First-principles data

[HISS] TaVIr2O8 in Immm, #71, +1% biaxial strain in the (001) plane: average volume per atom = 10.7 Å3/atom
[LDA] PbAg2Se2 in P-3m1, #164: average volume per atom = 23.0 Å3/atom